Simulation summary

Q: What does r2SCAN+D3(BJ) give for the (010) surface plane of AgOF in C2/m, #12 (4.8 Å thick)?
A: The surface energy is 0.3 J/m^2.

Task: estimate the DFT-PBEsol result for the (001) surface plane of Pd2Te (palladium telluride) in I4/mmm, #139 (8.2 Å thick).
Answer: surface energy 1.3 J/m^2

Q: What does DFT-PBEsol give for the (11-20) surface plane of InAl4N2P3 in R3m, #160 (3.6 Å thick)?
A: The surface energy is 0.6 J/m^2.

Task: estimate the MACE-MPA-0 (machine-learned potential) result for the (11-20) surface plane of NiCuAl2 intermetallic in R3m, #160 (4.1 Å thick).
Answer: surface energy 1.3 J/m^2

Task: estimate the DFT (LDA) result for the (001) surface plane of scheelite-type LiBiF4 (11.2 Å thick) (remark: doubtful: it includes the strain energy of another functional's geometry).
Answer: surface energy 0.9 J/m^2

Q: What does PET-MAD-S 1.6 (machine-learned potential) give for the (100) surface plane of HfNb2N (hafnium niobium nitride) in P4/nmm, #129 (6.5 Å thick)?
A: The surface energy is 2.7 J/m^2.

Q: What does optPBE-vdW give for the (110) surface of CoNi3 in P4/mmm (6.9 Å film) (remark: doubtful: it includes the strain energy of another functional's geometry)?
A: The surface energy is 2.4 J/m^2.

Task: estimate the r2SCAN+D3(BJ)-ATM result for the (11-20) surface of Li2BaSrSb2 in P-3m1 (12.1 Å film).
Answer: surface energy 0.7 J/m^2

Q: What does r2SCAN+SOC give for the (100) surface plane of Y2Pd2In intermetallic in P4/mbm, #127 (11.5 Å thick)?
A: The surface energy is 1.4 J/m^2.

Task: estimate the PET-MAD-S 1.6 (machine-learned potential) result for the (11-20) surface of LaAlSi2 in P-3m1 (10.4 Å film).
Answer: surface energy 1.0 J/m^2

Task: estimate the vdW-DF-C09 result for the (110) surface plane of RuCuAl2 intermetallic in Fm-3m, #225 (4.2 Å thick) (remark: doubtful: it includes the strain energy of another functional's geometry).
Answer: surface energy 2.0 J/m^2

Task: estimate the HSE12 result for the (001) surface plane of SrBiBS4 in C2/m, #12 (14.6 Å thick) (remark: doubtful: it includes the strain energy of another functional's geometry).
Answer: surface energy 0.0 J/m^2

Task: estimate the DFT-PBEsol result for the (100) surface plane of stannite copper cadmium germanium sulfide (10.9 Å thick).
Answer: surface energy 0.8 J/m^2

Task: estimate the SevenNet-l3i5 (machine-learned potential) result for the (110) surface plane of Sc4CoCu3 intermetallic in P4/mmm, #123 (8.9 Å thick).
Answer: surface energy 0.9 J/m^2

Q: What does DFT-r2SCAN give for the (100) surface plane of SrNi4P2 (strontium nickel phosphide) in Cmmm, #65 (9.7 Å thick)?
A: The surface energy is 1.4 J/m^2.

Q: What does TM give for the (100) surface plane of Ba2Mn3As2O2 in I4/mmm, #139 (7.8 Å thick) (remark: not the ground state; doubtful: it includes the strain energy of another functional's geometry)?
A: The surface energy is 1.0 J/m^2.

Task: estimate the DFT-HSE06 result for the (11-20) surface plane of SrMgZn2Si2 (strontium magnesium zinc silicide) in P-3m1, #164 (6.3 Å thick) (remark: doubtful: it includes the strain energy of another functional's geometry).
Answer: surface energy 0.9 J/m^2

Q: What does DFT-r2SCAN give for the (010) surface of Sr2MgSb2 in Cmc21 (8.8 Å film)?
A: The surface energy is 0.6 J/m^2.

Q: What does DFT-PBEsol give for the (111) surface plane of L12 TaRh3 (8.9 Å thick)?
A: The surface energy is 2.8 J/m^2.

Task: estimate the PBEsol+SOC result for the (110) surface plane of TiMnAl2 intermetallic in P4/mmm, #123 (3.9 Å thick) (remark: doubtful: it includes the strain energy of another functional's geometry).
Answer: surface energy 1.9 J/m^2

Q: What does DFT-PBEsol give for the (010) surface plane of Sc5TiAs6 (scandium titanium arsenide) in C2/m, #12 (5.7 Å thick)?
A: The surface energy is 1.5 J/m^2.

Q: What does r2SCAN+rVV10 give for the (100) surface of Mn2Ga5 in P4/mbm (4.3 Å film) (remark: doubtful: it includes the strain energy of another functional's geometry)?
A: The surface energy is 1.3 J/m^2.

Q: What does PET-MAD-S 1.6 (machine-learned potential) give for the (001) surface of BaSnS3 in Pnma (7.3 Å film)?
A: The surface energy is 0.6 J/m^2.

Task: estimate the PET-OMat-S (machine-learned potential) result for the (001) surface of CsAgCl2 in Cmcm (8.3 Å film).
Answer: surface energy 0.1 J/m^2